- orthorhombic MoGe2, temp. 600 K: DFT-r2SCAN median phonon MFP for thermal transport 20 nm, median group velocity of heat-carrying phonons 3.2 km s⁻¹, median τ of heat-carrying phonons 6.1 ps
- 6H-Ru2FeBa3O9, temp. 600 K: r2SCAN+U median phonon MFP for thermal transport 12 nm, median group velocity of heat-carrying phonons 2.7 km s⁻¹, median τ of heat-carrying phonons 4.1 ps
- InSbS [#8]: r2SCAN and r2SCAN+rVV10 (remark: signs depend on the cell's orientation) r53 0.86 pm/V, r11 -0.79 pm/V, r62 -0.62 pm/V, r31 0.14 pm/V
- FeYBa2O6 [#225]: r2SCAN+U formation energy from the elements -2.71 eV atom⁻¹
- SrMgVP2O8 [#2]: r2SCAN+U first moment of the normalized strontium partial phonon density of states 128 cm-1, first moment of the normalized magnesium partial phonon density of states 308 cm-1, first moment of the normalized vanadium partial phonon density of states 264 cm-1, first moment of the normalized phosphorus partial phonon density of states 642 cm-1, first moment of the normalized oxygen partial phonon density of states 512 cm-1
- In3SbS6 [#11], p-type carriers: r2SCAN + SOC (S²σ/τ)_max at T = 300 K 7.7 ×10¹⁰ W/(m K² s), (S²σ/τ)_max at T = 600 K 15 ×10¹⁰ W/(m K² s), (S²σ/τ)_max at T = 900 K 20 ×10¹⁰ W/(m K² s)
- YSb3O9 [P21/m], at 300 K: DFT-r2SCAN cubic anharmonic force as a percentage of the harmonic force at classical thermal displacements 13, four-phonon scattering as a percentage of all scattering of heat-carrying phonons 3, off-diagonal contribution to lattice thermal conductivity in percent 3
- CuNdSi [#194]: DFT-r2SCAN a-axis plasma energy 3.4 eV, plasma frequency ωp along c 1.6 eV